Simulation summary

Calculations on Y2Sc5N7 (C2/m) with PBEsol yield a Voigt–Reuss–Hill shear modulus of 147.3 GPa, a Young's modulus (Voigt–Reuss–Hill average) of 353.0 GPa, a ν_H of 0.198, a longitudinal sound speed in the polycrystalline material of 8.928 km/s, an aggregate shear-wave velocity V_S of 5.478 km/s and a θ_D from the mean sound velocity of 784.2 K. Calculations on CeY₂Cd₉ (Immm) with PET-OMat-S (machine-learned potential) yield a Voigt–Reuss–Hill shear modulus of 20.38 GPa, a Young's modulus (Voigt–Reuss–Hill average) of 54.12 GPa, a highest zone-center phonon frequency of the computed cell of 156.9 cm-1, a mixing energy relative to CeCd₃ and YCd₃ in the Fm3̄m structure of 2.033 meV per atom, a ν_H of 0.328 and a longitudinal sound speed in the polycrystalline material of 3.207 km/s. With HSE06, we obtain for CdIn2SiAs4 (I-42m) a Voigt–Reuss–Hill shear modulus of 32.83 GPa, a Young's modulus (Voigt–Reuss–Hill average) of 83.36 GPa, a C11 of 91.22 GPa, a C12 of 43.24 GPa, a C13 of 46.93 GPa and a C33 of 85.78 GPa. Calculations on VHfTaO₆ (P4₂nm) with CHGNet 0.3.0 (machine-learned potential) yield a Voigt–Reuss–Hill shear modulus of 60.13 GPa, a Young's modulus (Voigt–Reuss–Hill average) of 163.6 GPa, a C11 of 226.5 GPa, a C12 of 172.1 GPa, a C13 of 158.8 GPa and a C33 of 350.0 GPa. With HSE06, we obtain for KHfO₃ (C2/m) a Voigt–Reuss–Hill shear modulus of 48.90 GPa, a Young's modulus (Voigt–Reuss–Hill average) of 128.1 GPa, a ν_H of 0.309, a longitudinal sound speed in the polycrystalline material of 5.354 km/s, an aggregate shear-wave velocity V_S of 2.812 km/s and a θ_D from the mean sound velocity of 386.1 K. With PET-OMat-S (machine-learned potential), we obtain for Mn₃Si₂ (R3̄m) a Voigt–Reuss–Hill shear modulus of 81.11 GPa, a Young's modulus (Voigt–Reuss–Hill average) of 204.3 GPa, a C11 of 297.9 GPa, a C12 of 124.5 GPa, a C13 of 46.63 GPa and a C33 of 259.2 GPa. Calculations on Ba₄GeTeBr₂ (P2/m) with SG4 yield a Voigt–Reuss–Hill shear modulus of 12.22 GPa, a Young's modulus (Voigt–Reuss–Hill average) of 30.70 GPa, a ν_H of 0.257, a longitudinal sound speed in the polycrystalline material of 2.781 km/s, an aggregate shear-wave velocity V_S of 1.591 km/s and a θ_D from the mean sound velocity of 155.1 K. With PET-OMat-S (machine-learned potential), we obtain for Pd10SeS (P-1) a Voigt–Reuss–Hill shear modulus of 34.17 GPa, a Young's modulus (Voigt–Reuss–Hill average) of 94.82 GPa, a highest zone-center phonon frequency of the computed cell of 297.2 cm-1, a ν_H of 0.387, a longitudinal sound speed in the polycrystalline material of 4.197 km/s and an aggregate shear-wave velocity V_S of 1.799 km/s. Calculations on NbW₃Mo₂ (Imma) with SevenNet-l3i5 (machine-learned potential) yield a Voigt–Reuss–Hill shear modulus of 65.83 GPa, a Young's modulus (Voigt–Reuss–Hill average) of 182.6 GPa, a ν_H of 0.387, a longitudinal sound speed in the polycrystalline material of 5.019 km/s, an aggregate shear-wave velocity V_S of 2.158 km/s and a θ_D from the mean sound velocity of 285.9 K. With PET-OMat-S (machine-learned potential), we obtain for PtCuAl (F4̄3m) a Voigt–Reuss–Hill shear modulus of 10.62 GPa, a Young's modulus (Voigt–Reuss–Hill average) of 31.01 GPa, a C11 of 145.6 GPa, a C12 of 123.6 GPa, a C44 of 10.37 GPa and a ν_H of 0.461. Calculations on CdHg₄STe₄ (Imm2) with PET-OMat-S (machine-learned potential) yield a Voigt–Reuss–Hill shear modulus of 13.47 GPa, a Young's modulus (Voigt–Reuss–Hill average) of 35.89 GPa, a ν_H of 0.332, a longitudinal sound speed in the polycrystalline material of 2.765 km/s, an aggregate shear-wave velocity V_S of 1.387 km/s and a θ_D from the mean sound velocity of 142.2 K. Calculations on GaAl4As2Sb3 (R3m) with MACE-MPA-0+D3(BJ) (machine-learned potential) yield a Voigt–Reuss–Hill shear modulus of 27.66 GPa, a Young's modulus (Voigt–Reuss–Hill average) of 72.78 GPa, a C11 of 108.0 GPa, a C12 of 45.02 GPa, a C13 of 41.02 GPa and a C33 of 122.4 GPa. With HSE06, we obtain for CsRbPdSe₂ (C2/m) a Voigt–Reuss–Hill shear modulus of 12.09 GPa, a Young's modulus (Voigt–Reuss–Hill average) of 31.62 GPa, a mixing energy relative to Rb₂PdSe₂ and Cs₂PdSe₂ in the Immm structure of 5.509 meV per atom, a ν_H of 0.307, a longitudinal sound speed in the polycrystalline material of 2.920 km/s and an aggregate shear-wave velocity V_S of 1.540 km/s. With r²SCAN, we obtain for MgCdHg₂S₄ (I4̄2m) a Voigt–Reuss–Hill shear modulus of 16.28 GPa, a Young's modulus (Voigt–Reuss–Hill average) of 44.74 GPa, a C11 of 71.76 GPa, a C12 of 53.67 GPa, a C13 of 52.95 GPa and a C33 of 69.09 GPa. Calculations on Ga₂SeTe₂ (Cm) with PET-OMat-S (machine-learned potential) yield a Voigt–Reuss–Hill shear modulus of 15.77 GPa, a Young's modulus (Voigt–Reuss–Hill average) of 37.86 GPa, a ν_H of 0.201, a longitudinal sound speed in the polycrystalline material of 2.889 km/s, an aggregate shear-wave velocity V_S of 1.768 km/s and a θ_D from the mean sound velocity of 184.7 K. Calculations on AgCu₂Al₄ (R3̄m) with PET-OMAD-S (machine-learned potential) yield a Voigt–Reuss–Hill shear modulus of 32.81 GPa, a Young's modulus (Voigt–Reuss–Hill average) of 88.08 GPa, a C11 of 143.4 GPa, a C12 of 63.74 GPa, a C13 of 68.72 GPa and a C33 of 148.2 GPa.